compound, system, theory, remark, result
chlorine-terminated Si(110) surface, "reaction SiH2(g) + Cl* → SiH2Cl* (insertion in a surface bond) at a surface Si atom, 1.25 nm² simulation cell", HSE06-D3(BJ)//r2SCAN+rVV10, not checked against measurements; a structure isn't fully relaxed; includes the strain of a crowded layer, "E_ads before reaction (negative = bound) -0.52 eV; reaction energy ΔE, separated reactants → product -2.72 eV"
α-cristobalite SiO2(101) with 4.9 single silanols per nm², "etch step (*O)3SiCl + HF(g) → (*O)3SiF + HCl(g) (HF replacing Cl), 1.63 nm² cell", r2SCAN+rVV10, not checked against measurements, adsorption energy E_ads before reaction (negative = exothermic) -0.72 eV; overall reaction energy (isolated reactants to isolated products) -0.53 eV; energy of reaction from infinitely separated reactants to surface-bound products prior to desorption -0.87 eV; desorption energy of the gas-phase product 0.34 eV